Simulation summary

clean (100)-oriented TiN surface, reaction MeSH → SMe* + H* (by S-H scission, with the H going to the surface's N; MeSH = methanethiol), supercell area of 1.16 nm² | r2SCAN+rVV10 | Bader charge of the reacting Ti atom at the transition state 1.86 e | Bader charge of the reacting N atom at the transition state -1.74 e | Bader charge of the reacting S atom at the transition state -0.39 e | Bader charge of the reacting H atom at the transition state 0.27 e